Formula & Symmetry & Case & Functional & Result \\
\hline
Ca2ScBiO6 & Fm-3m, #225 & - & TM & volume 14 Å³ per atom \\
rhenium(VI) chloride (ReCl6) & P-31m, #162 & (0001) plane strained biaxially by +2%, remaining dimensions unchanged & r2SCAN+rVV10 & density of states within about 0.2 eV of the Fermi level 0.514 states/eV per atom; spin polarisation near the Fermi level 99.87 %; largest spin moment on one atom 0.929 μB; energy relative to the unstrained cell 1.746 meV/atom; mean in-plane stress, positive in tension 0.781 GPa \\
Sn7S6Te & R-3m, #166 & - & r²SCAN & formation energy -0.4 eV per atom \\
Pd3SeS5 & R3, #146 & under biaxial strain of -2% in the (0001) plane & rev-vdW-DF2 & volume 17 Å³ per atom \\
Ti5Zn2 & C2/m, #12 & - & r²SCAN & volume 16 Å³ per atom \\
ruthenium tetraoxide (RuO4) & C2/c, #15 & - & MACE-MPA-0+D3(BJ) (machine-learned potential) & volume 15 Å³ per atom \\
FeTaTe3 & P2_1/m, #11 & spin polarisation off & HLE17 & density of states within about 0.2 eV of the Fermi level 0.638 states/eV per atom \\
Y3IrCuNiAl3 & P-62m, #189 & - & HSE06 & density of states within about 0.4 eV of the Fermi level 0.579 states/eV per atom \\